DFT results

| crystal | system | functional | remark | per-cell infrared absorption intensity for light polarized normal to the surface [km/mol] |
|---|---|---|---|---|
| α-cristobalite SiO₂(101) with a single-silanol density of 4.9 nm⁻² | band of the antisymmetric Mo-Cl stretch of Cl bonded to Mo (the lower in wavenumber of 2 such; one mode per cell) at the reacting site before the step O-MoCl4* + AlMe3 → O-MoMeCl3* + AlMe2Cl (earlier: MoCl5 binds at O-H and loses Cl as HCl), 1.6 nm² per periodic cell | rev-vdW-DF2 | not checked against measurements; less sure, as it couples to atoms that were held | 5.8 |